DFT results

HfPdAs₂ [P4/nmm, #129] by r2SCAN → imaginary part of the interband dielectric function at 0.5 eV 67, imaginary part of the interband dielectric function at 0.75 eV 29, imaginary part of the interband dielectric function at 1 eV 34, imaginary part of the interband dielectric function at 1.25 eV 37, imaginary part of the interband dielectric function at 1.5 eV 33, imaginary part of the interband dielectric function at 2 eV 19